DFT results

Q: What does r2SCAN meta-GGA give for In2LaCsBr6 [R3]?
A: The wavenumber of the lowest-lying optical phonon at the Brillouin zone centre (negative if imaginary) is 27.45 cm⁻¹.

Q: What does HSE06 hybrid DFT give for LuInS2 [P63/mmc]?
A: The CBM effective mass is 0.36 m₀.

Q: What does evGW0@r²SCAN give for CsScCdCl6 [P312]?
A: The calculated Eg^dir is 7.630 eV.

Q: What does HSE06 hybrid DFT give for BiAg2Ni3 [P-6m2]?
A: The electronic DOS in a window of about ±0.2 eV centered on the Fermi energy is 0.482 states/eV per atom.

Q: What does MS1 give for In4N2PBi [P3m1]?
A: The electronic DOS in a window of about ±0.2 eV centered on the Fermi energy is 0.233 states/eV per atom.

Task: estimate the SCAN+rVV10 result for Cd3Mg3S5Te [P3m1].
Answer: mean atomic volume 25.0 Å³ per atom

Q: What does HSE06 hybrid DFT give for RhLi2CsCl6 [R-3] (at 6 GPa)?
A: The wavenumber of the lowest-lying optical phonon at the Brillouin zone centre (negative if imaginary) is 54.17 cm⁻¹.

Task: estimate the HLE17 result for CaCdSe2 [P4/mmm].
Answer: calculated Eg^dir 0.637 eV